DFT results

With r2SCAN+U, we obtain for ZrVO$_4$ in P2/c, No. 13 (remark: without scattering by spins) a κ$_{ph}$,a (600 K, r2SCAN+U BTE) of 4.93 W/mK, a b-axis lattice thermal conductivity κ$_l$ at T = 600 K from Boltzmann transport theory at the r²SCAN+U level of 3.41 W/mK, a r²SCAN+U Boltzmann transport lattice thermal conductivity κ$_{lat}$ along [001] at 600 K of 5.32 W/mK, a maximum directional κ$_L$ at 600 K from the r2SCAN+U phonon Boltzmann transport equation of 5.48 W/mK and a r2SCAN+U BTE mean phonon thermal conductivity at 600 K neglecting phonon-isotope scattering of 4.59 W/mK.